monoclinic C4H8N10O4 (P21/c) by r2SCAN+rVV10 -> 44 component of the elastic stiffness tensor in Voigt notation 24.0 GPa, 55 component of the elastic stiffness tensor in Voigt notation 17.8 GPa, 66 component of the elastic stiffness tensor in Voigt notation 12.7 GPa, 15 component of the elastic stiffness tensor in Voigt notation -6.6 GPa, 25 component of the elastic stiffness tensor in Voigt notation -21.3 GPa, 35 component of the elastic stiffness tensor in Voigt notation -15.5 GPa